{"compound": "triclinic copper metavanadate", "space_group": "P-1, #2", "system": "neutral O vacancy, 2i site at (0.08, 0.87, 0.75), O-rich conditions", "method": "r2SCAN meta-GGA", "defect formation energy without geometry optimisation [eV]": 3.99, "change in net magnetic moment [μB]": -2}
{"compound": "hexagonal SrPt3Al2", "space_group": "P6/mmm, #191", "system": "neutral Pt vacancy, Pt-rich", "method": "r2SCAN meta-GGA", "defect formation energy without geometry optimisation [eV]": 2.72, "change in net magnetic moment [μB]": 0.0}